Compound & Theory & Result \\
\hline
10^20.5 cm⁻³ Li-doped CdTe from growth at 1000 °C and anion share 1 & HSE (33% exact exchange) defect energies in mass action & log10 p (cm^-3) 19.24; decimal logarithm of the solubility in atoms per cubic centimetre 21.22; dopant supersaturation -0.118 eV \\
10^19.6 cm⁻³ Zn-doped GaSb from growth at 400 °C and anion share 0.6 & VASP (PBEsol with hybrid band edges) & log10 p (cm^-3) 19.60; log10(compensating charge concentration [cm^-3]) 14.18; decimal logarithm of the solubility in atoms per cubic centimetre 20.01; dopant supersaturation -0.159 eV \\
niobium-doped MoSe₂ with a dopant concentration of 10^20.7 cm⁻³, annealed at 675 °C after growth at 1100 °C, an anion share of 0.75 and a hydrogen partial pressure of 10^−4 bar & our DFT code (r²SCAN) & log10 p (cm^-3) 20.70; acceptor ionization energy 0.0840 eV; decimal logarithm of the solubility in atoms per cubic centimetre 21.01; dopant supersaturation -0.214 eV \\
470 °C-grown SnS + 50% SnSe alloy (anion share 0.9, K dopant at 10^17.5 atoms/cm³) & VASP (PBEsol with hybrid band edges) & log10 p (cm^-3) 18.89; acceptor ionization energy 0.00237 eV; log10(compensating charge concentration [cm^-3]) 12.52; dopant supersaturation -0.380 eV \\